DFT results

We ran PBEsol on Pt₄In₇Fe (Fd3̄m) (well-separated dopants) (remark: doubtful) and found that its DOS spin polarization near E_F is -33.02 % and its binding energy E_b of the defect pair (negative for attraction) is -0.125 eV. When HfNbRh₆ (P4/mmm) is calculated with r2SCAN, the cell volume per atom is 14.7 Å³ per atom.